{"compound": "Au2In4Sb", "space_group": "I4mm, #107", "method": "PET-OMAD-S (machine-learned potential)", "volume [Å3/atom]": 22.7}
{"compound": "La2Pd3CuGa4", "space_group": "P-4m2", "method": "r²SCAN", "ΔH_f [eV per atom]": -0.78}
{"compound": "VSb3Te8", "space_group": "R-3m, #166", "method": "vdW-DF2", "magnetic moment [μB per atom]": 0.10}
{"compound": "Co3GeTe4", "space_group": "I-42m", "system": "spins ferromagnetic", "method": "optPBE-vdW", "magnetic moment [μB per atom]": 0.65}